crystal	system	functional	energy of the next electron configuration found above the lowest (1.8 Å apart) [eV]	energy of the next electron configuration found above the lowest (2 Å apart) [eV]	energy of the next electron configuration found above the lowest (2.2 Å apart) [eV]	energy of the next electron configuration found above the lowest (2.4 Å apart) [eV]	energy of the next electron configuration found above the lowest (2.6 Å apart) [eV]
La–Pb pair (neutral atoms, isolated)	lowest electronic state found	scalar-relativistic r²SCAN	0.19	0.42	0.80	0.46	0.16